First-principles data

Compound & Space group & Case & Method & Remark & Result \\
\hline
GaS & - & 2D sheet, on the lattice of GaSe & PET-OMAD-S (machine-learned potential) & without LO-TO splitting & highest zone-center phonon frequency 325 cm⁻¹ \\
monoclinic Ni$_3$PdSi$_4$ & No. 6 & +1.2% uniaxial strain along [001] & DFT-PBE & - & density of states within about 0.2 eV of the Fermi level 0.273 states/eV per atom \\
hexagonal Sn$_2$NiAu & No. 187 & - & DFT-PBE & - & volume 20.4 Å³ per atom \\
tetragonal NiPd$_2$MoGe$_2$ & No. 115 & -0.8% biaxial strain in the (100) plane & DFT-r2SCAN & doubtful: the cells may differ in a second way, such as a distortion that only some of them made, so their differences needn't come from the stated change & mean distance to the nearest neighbour 2.458 Å; shortest distance from Mo to its first shell of neighbours 2.517 Å; longest distance from Mo to its first shell of neighbours 2.578 Å \\
orthorhombic Zr$_4$ZnMgO$_{10}$ & No. 38 & - & DFT-PBEsol & - & hole mass (harmonic mean over directions) 3.160 m_e \\
NiO & - & sheet & DFT-PBEsol & - & mean distance to the nearest neighbour 1.887 Å; height between the outermost atoms 0.000 Å; lattice constant a 2.669 Å; mean distance from the Ni site to its 4 nearest neighbours 1.887 Å \\
SeI & Aea2 & - & DFT (LDA) & - & computed band gap 0.92 eV \\
Al$_4$TeSe$_2$S & - & 2D sheet, +3% biaxial strain in its plane & DFT-PBE & - & computed smallest direct gap 1.831 eV \\
tetragonal Ga$_2$PSb & No. 115 & - & optB88-vdW & - & bulk modulus 53 GPa \\
monoclinic ZrAl$_2$ZnN$_4$ & No. 6 & at 6 GPa & DFT-PBEsol & doubtful & hole mass (harmonic mean over directions) 1.964 m_e \\
GeSb$_2$Se$_4$ & - & 2D sheet & DFT (LDA) & doubtful & ionization potential 5.14 eV \\
orthorhombic MoTiN & No. 65 & - & DFT-PBE & - & lattice constant a 6.944 Å; lattice constant b 7.154 Å; lattice constant c 2.983 Å; density 7.075 g/cm³; mean distance to the nearest neighbour 2.033 Å \\
rhombohedral Ga$_3$PbCo$_3$Mn & No. 146 & -1% biaxial strain in the (0001) plane & DFT-PBEsol & - & volume 13.7 Å³ per atom \\
triclinic NaH$_2$As$_3$O$_9$ & No. 2 & - & LAK & doubtful: it includes the strain energy of another functional's geometry & formation energy -1.42 eV per atom \\
2H-SnS$_2$ & - & -2.4% biaxial strain in the (0001) plane & PBE+D3(BJ) & - & strain normal to the (0001) plane 2.030 % \\
vacancy-ordered double perovskite SnCs$_2$Cl$_6$ & - & -1.2% biaxial strain in the (001) plane & DFT-PBEsol & doubtful & hole mass (harmonic mean over directions) 1.592 m_e \\
tetragonal HfPbBa$_2$O$_6$ & No. 123 & - & DFT-PBEsol & doubtful & hole mass (harmonic mean over directions) 1.170 m_e \\
tetragonal Al$_6$WNb & No. 123 & at 4 GPa & DFT-r2SCAN & - & lowest optical phonon at the zone centre (negative if imaginary) 131.1 cm⁻¹ \\
tetragonal Hg$_2$FI & No. 107 & - & DFT-PBEsol & - & formation energy -0.71 eV per atom \\
monoclinic HfGeSiO$_6$ & No. 3 & - & DFT-r2SCAN & - & volume 17.9 Å³ per atom \\
orthorhombic Si$_7$C$_4$Ge$_3$ & No. 44 & -3% biaxial strain in the (001) plane & DFT-PBEsol & - & density of states within about 0.4 eV of the Fermi level 0.161 states/eV per atom; energy relative to the unstrained cell 18.92 meV/atom; mean in-plane stress, positive in tension -7.642 GPa \\
Sn4S7Se & Cm & +2% uniaxial strain along [001], other dimensions held & PBE+D3(BJ) & - & computed smallest direct gap 1.162 eV \\
hexagonal ScLuMg$_6$ & No. 187 & - & PET-OMAD-S (machine-learned potential) & - & bulk modulus 43 GPa \\
hexagonal MoNbN$_2$I$_2$ & No. 187 & - & PBE+D3(BJ) & - & lattice constant a 3.225 Å; lattice constant c 11.29 Å; density 7.686 g/cm³; mean distance to the nearest neighbour 2.456 Å \\
monoclinic Al$_5$GaP$_6$ & No. 8 & - & PBE0@PBE & - & computed smallest direct gap 3.340 eV \\
tetragonal PtCsGe$_3$ & No. 107 & - & DFT-PBEsol & - & computed band gap 0.00 eV \\
Pb2HfTiO6 & I4mm & at 5 GPa & DFT-HSE06 & - & computed band gap 3.44 eV \\
Na3Fe3PtO8 & R-3m & - & DFT-PBEsol & not the ground state; doubtful: the cells may be in different spin or electronic states, so their differences needn't come from the stated change & net magnetic moment 0.93 μB per atom \\
triclinic GaAlSc$_2$N$_4$ & No. 2 & P-1 order with 60% unlike pairs & DFT-PBE & - & volume 10.4 Å³ per atom \\
hexagonal GaLiGe & No. 186 & +2% biaxial strain in the (0001) plane, other dimensions held & DFT-PBE & - & density of states within about 0.2 eV of the Fermi level 0.104 states/eV per atom \\
orthorhombic HfCSi & No. 43 & at 1.5 GPa & DFT-PBE & - & lattice constant a 5.704 Å; lattice constant c 8.194 Å; density 8.724 g/cm³; mean distance to the nearest neighbour 2.025 Å \\
rhombohedral NbSiCSn & No. 160 & - & rev-vdW-DF2 & - & density of states within about 0.2 eV of the Fermi level 0.583 states/eV per atom; mean Fermi velocity 4.413 10⁵ m/s \\